DFT results

We ran ωB97M-V//ωB97X-D3(BJ) on gaseous Cr(acac)3 (name: tris(acetylacetonato)chromium) (remark: a ground state's spin is unsure; spin-contaminated) and found that its change in the cation's energy on relaxing from the neutral's geometry is -0.37 eV and its change in the anion's energy on relaxing from the neutral's geometry is -0.23 eV.